Calculated properties

An O atom (bonded to 2 In and 1 Zn; to 2 In and 2 Zn without the defect; 2.75 Å from the defect) at an O vacancy holding one H (charge +1; as H on metal; the missing O was bonded to 1 In, 1 Ga and 2 Zn; nearest metals Ga at 1.9 Å, Zn at 2.3 Å, Zn at 2.4 Å, In at 2.5 Å and Zn at 3.2 Å) in amorphous InGaZnO₄ was studied in HSE06 on r2SCAN geometries (remark: such values missed their lab check; a learned potential made the glass), where its ¹⁷O C_Q equals 5.07 MHz.